Calculated properties

| Crystal | Space group | Case | Theory | Lowest q = 0 optical phonon frequency ν_opt (minus sign if imaginary) [1/cm] |
|---|---|---|---|---|
| ordered Cd0.5Hg0.5Se | P-4m2 | (001) biaxial strain, ε = +0.5% | SevenNet-l3i5+D3(BJ) (machine-learned potential) | 24.09 |